Computed values

Crystal, Symmetry, Case, Method, Remark, Result
the reaction H2O* + O* → 2 OH* on Rh(211), -, -, harmonic transition-state theory on r2SCAN+rVV10//rev-vdW-DF2, "the same calculation in rev-vdW-DF2 missed its lab check on barriers; the barrier may be too low, as DFT didn't follow the whole path; a lower minimum lies just before the saddle; the slab's lower magnetic state isn't used", "log10 of the forward rate constant in s⁻¹ at 200 °C, per site at unit coverages 11.9; log10 of the forward rate constant in s⁻¹ at 300 °C, per site at unit coverages 11.8; log10 of the forward rate constant in s⁻¹ at 400 °C, per site at unit coverages 11.6"
clean Mo(110), -, "tricarbonyl(cycloheptatriene)molybdenum adsorbed on a full inhibitor layer of trimethoxy(propyl)silane (bound by Si(nPr)(OMe)3 → SiC5H13O2* + CH2O* + ½ H2; 2.0 per nm²), 1.54 nm² supercell", r2SCAN+rVV10, not checked against measurements; it binds more strongly between the inhibitors, E_ads of the molecule (negative = bound) -0.78 eV
interstitial oxygen in amorphous In2O3, -, "charge -1, with O bonded to In at 2.13 Å, In at 2.19 Å, In at 2.39 Å, In at 2.39 Å", r2SCAN meta-GGA, a learned potential made the glass, Bader charge on that O atom -1.06 e
clean Cu(111), -, "reaction [I]* + Ru(EtCp)2 → EtCp* + [I]Ru(EtCp) (Ru(EtCp)2 = bis(ethylcyclopentadienyl)ruthenium) at a full inhibitor layer of iodoethane (bound by EtI → C2H5* + I*; 2.7 per nm²), less one molecule per cell,, 1.48 nm² supercell", r2SCAN+rVV10, not checked against measurements; an unconfirmed saddle, ETS − E(separated reactants) 1.11 eV; surface reaction barrier starting from the adsorbed state 2.23 eV
"Ru(0001), with a full layer of H in fcc hollows", -, "surface Ru atom (bonded to 3 H and 9 Ru, and to C of the adsorbate; level with the adsorbate-free surface's top heavy atom) beside reacted C2H2 (turned into C2H3 (with H from the slab, on Ru)), coverage 0.99 per nm²", r2SCAN+rVV10, other products may be lower, Ru-H bond length (min) 1.91 Å; longest Ru–H bond length 1.97 Å; smallest bonded Ru–Ru distance 2.59 Å; maximum bond distance r_max(Ru–Ru) 2.72 Å; r(Ru_surf–C_ads) 2.30 Å
aqueous cleavage of the Si-O bond of SiF2-O in the ring SiF2O(SiH2O)4 (a cluster model of SiO2) by F⁻, -, "associative pathway, 3 additional explicit waters, etchant concentration 1 mol/L", ωB97M-V/C-PCM//B3LYP-D4, "this method missed its lab check; in ωB97M-V/SMD it lies below a neighboring minimum, so is no barrier from that side", activation free energy from the separated reactants to the first transition state (Si–F bond formation) at 25 °C 28.2 kJ mol⁻¹; G(TS4) − G(separated reactants) for Si-O cleavage at 25 °C 12.5 kJ mol⁻¹
fully Si–OH terminated 4H-SiC(0001) (one OH per top Si) after F replaces 6.1 × 10¹⁴ OH per cm², -, "reaction OH(surface) + HF(g) → F(surface) + H2O(g), 0.98 nm² surface cell", r2SCAN+rVV10, this method missed its lab check on metals; on the hexagonally stacked one of this polytype's two terraces; the starting surface has a lower form, "mean reaction energy between zero coverage and this coverage -0.24 eV; coverage-averaged reaction energy, 3.1 nm⁻² → this coverage -0.24 eV"
"AlN(0001), with NH2 on three in four of the top Al atoms and NH3 on the rest", -, "reaction N-H* + Ru(acac)2(CO)2 → N-Ru(acac)(CO)2* + Hacac (Ru(acac)2(CO)2 = bis(acetylacetonato)dicarbonylruthenium), 1.00 nm² cell, gas at 10 Pa", transition-state theory on ωB97M-V//r2SCAN+rVV10, not checked against measurements; the polar slab has an unscreened field, log10 of the rate coefficient for desorption of the gaseous product in s⁻¹ at 250 °C 12.3
adsorbed-state dissociation Al(N(CH3)2)F2* → AlF2* + N(CH3)2* on IrAl(110) terminated by both Al and Ir, -, -, rev-vdW-DF2, this method missed its lab check, Ea from the adsorbed reactant 0.93 eV; ETS relative to the gas-phase reactant -1.69 eV
wurtzite ZnO, P63mc, "F on O's site next to a vacancy of Zn, charge +1, spin 1, about Cs symmetry, nucleus: Zn with 4 O at 1.94 to 2.01 Å, 2.01 Å from the atom with the most spin, mean of 2 alike, the lower in isotropic coupling's size of 2 such", DD-PBE0 on HSE06 geometries, -, ⁶⁷Zn electric quadrupole coupling e²qQ/h 17.3 MHz; Voronoi spin population of the atom 0.009 electrons
a-InGaZnO4 with an OH site density of 6.9 sites/nm², -, "Mo(CO)6 adsorbed, 1.16 nm² supercell", optB88-vdW//r2SCAN+rVV10, not checked against measurements; one patch of a glass that a learned potential made; the slab has a lower form, E_ads of the molecule (negative = bound) -0.91 eV
defective α-AlF3(01-12) surface with one AlF3 added as an ad-unit, -, "ligand transfer F* + AlCl(CH3)2 → CH3* + AlFCl(CH3), which hands CH3 to the added Al atom (originally bonded to 5 F), 1.92 nm² surface cell", r2SCAN+rVV10, not checked against measurements, "adsorption energy of the unreacted molecule (negative = exothermic) -2.27 eV; net reaction energy including product desorption, relative to the separated reactants -0.15 eV; final-state energy before desorption, relative to the separated reactants -0.47 eV; energy change on desorption of the gaseous product 0.33 eV"
free-standing (001) slab of nonpolar orthorhombic (Pbcn) HfO2 with 5 cation layers, -, "indexing cell: 4.9 × 5.7 × 5.2 Å, adsorbates: none", r2SCAN+rVV10, this method missed its lab check, percent change in the distance between cation planes 1 and 2 with respect to the bulk (counting inward from each surface and averaging the two) -1.3 %; percent change in the distance between cation planes 2 and 3 with respect to the bulk (counting inward from each surface and averaging the two) 0.5 %
"SiN:H (amorphous, H content 20 at.%, model Si44N62H26)", -, "one CO molecule, most favorable site in one cell, center to nearest glass atom 2.91 Å before insertion, shortest contact after insertion 2.39 Å for C–H", rev-vdW-DF2 on r2SCAN+rVV10 geometries, "not checked against measurements; the glass is a bond-switching model; for the intact gas, which may also react with the glass", "insertion energy (from the gas phase, negative when bound) -0.42 eV"
gas-phase dissociative electron attachment e⁻ + SiCl3(OtBu) → SiCl2(OtBu) + Cl⁻, -, -, PBE0-D3(BJ)//ωB97X-D3(BJ), not checked against measurements, thermochemical onset at 0 K 1.16 eV
adsorbed CH3OH on W(110), -, -, rev-vdW-DF2, this method missed its lab check, "energy of adsorption (negative = exothermic) -0.90 eV; reaction energy to form it from the gases CH4, H2O and H2 0.27 eV"
cubic yttrium(III) oxide, #206, "migration of the Ga interstitial, path: the lowest for long-range travel, charge +1", GGA-PBEsol, a rival form or path lies close; not checked against measurements, "lowest principal value of the elastic dipole difference, saddle point minus orientation-averaged ground state (positive = expansive) 2.5 eV; intermediate principal value of the saddle-point elastic dipole tensor relative to the orientation-averaged ground state (positive = expansive) 4.1 eV; largest eigenvalue of ΔPij = Pij(saddle) − ⟨Pij(ground state)⟩ averaged over orientations (positive for lattice expansion) 7.9 eV"
monoclinic (P21/c) ZrO2 with Ga on 6.25% of the cation sites and compensating vacancies on 1.56% of the O sites, -, "clamped to the polar phase's (001) plane at -2% biaxial strain, in its own lowest orientation, one quasi-random Zr30Ga2O63 cell", r2SCAN+rVV10, -, volume per cation 33.93 Å3; mean biaxial stress (tension positive) -8.2 GPa
Mo(CO)6 on Ir(111) bearing a (2×2) quarter layer of O at fcc sites, -, "molecular adsorption, coverage 0.98 nm⁻²", r2SCAN+rVV10, "partly dissociated, with a bond stretched by over 18%; at best metastable, as a reacted form is lower in r2SCAN+rVV10; a bond of the surface opens", "total Bader charge summed over the adsorbate atoms, net of nuclear charge 0.85 e; change in work function on adsorption (ΔΦ) -0.61 eV"
an O vacancy near the interface of amorphous HfO2 on amorphous In3GaZn2O8, -, "0.0 Å into the amorphous HfO2 from interface 2, total charge 0, reaction: the O vacancy + H2 → 2 H on its cations", HISS, one path at one site in one model; may include a change elsewhere in the stack; not checked against measurements, "ETS − E(site⁰) − E(H2, gas) 0.99 eV; energy of the reaction-path end point relative to the neutral site and H2 at infinite separation -0.16 eV"
H-terminated Si0.5Ge0.5(100)-(2×1) (one H per dimer atom) after addition of 3.3 HF per nm², -, "recoil ejection of GeH2 from the surface, T = 0 K, supercell area 1.22 nm², outward normal recoil of the whole GeH2 species, with its Ge atom 3.16 Å deeper than the topmost atom and 2 Ge–Si bonds to the surface", RPBE on r2SCAN geometries, not checked against measurements, energy required to fully detach neutral GeH2 without re-optimisation of either fragment 3.75 eV
germanium–niobium neutral-atom pair in isolation, -, "lowest state found, positive when the dipole vector (− to +) points toward Nb", scalar-relativistic r2SCAN, -, dipole moment at a separation of 1.3 Å 2.32 D; dipole moment at a separation of 1.4 Å 2.55 D; dipole moment at a separation of 1.5 Å 2.69 D; dipole moment at a separation of 1.6 Å 0.93 D; dipole moment at a separation of 1.8 Å 1.58 D; dipole moment at a separation of 2 Å 2.24 D
Hf0.5Zr0.5O2 in the polar orthorhombic Pca2_1 phase, -, "(001) film, biaxial strain ε = +2%, one quasi-random cation arrangement in a Hf16Zr16O64 cell", r2SCAN+rVV10, -, effective coordination number around Hf 6.7; average bond length of Hf 2.145 Å; effective coordination number around Zr 6.6; average bond length of Zr 2.158 Å; effective coordination number around O 3.4; average bond length of O 2.151 Å
aqueous [In(NH2OH)(H2O)5]³⁺, -, "octahedral, singlet, ligand bound by 1 O on N, protonated at amine N; ligand, in any protonation state: hydroxylamine", B3LYP-D4/C-PCM with no outer waters, -, bond length from In to the ligand's O on N 2.117 Å; shortest In–OH2 bond length 2.196 Å; longest In–water bond distance 2.235 Å